zinc-blende tin carbide by RPBE → mean atomic volume 17.1 Å^3/atom